{"formula": "MgTi₂SnO₆", "sg": "R3̄, No. 148", "xc": "HSE06 hybrid DFT", "calculated band gap [eV]": 3.07}
{"formula": "boron fluoride oxide (BOF)", "sg": "Pca2₁, No. 29", "case": "spin-restricted", "xc": "r²SCAN+rVV10", "mean atomic volume [A^3/atom]": 9.1}
{"formula": "Y₃Pd₄Ga₇", "sg": "Immm, No. 71", "xc": "r2SCAN meta-GGA", "ΔHf [eV/atom]": -0.80}
{"formula": "Ba₂Cu₂ThSe₅", "sg": "C2/m, No. 12", "xc": "HSE06 hybrid DFT", "calculated band gap [eV]": 1.37}